chalcopyrite ZnGeSb₂
functional: MS-PBEl
formation energy: 0.0 eV per atom

CsRbAu₂F₈ (space group Imm2, orthorhombic)
functional: DFT (PBEsol)
formation energy: -1.8 eV per atom